Formula & Space group & System & Method & Energy of the cheapest swap of two unlike atoms [eV] \\
\hline
hexagonal intermetallic Li2In & P6/mmm & elements: metals & DFT (r2SCAN) & 0.48 \\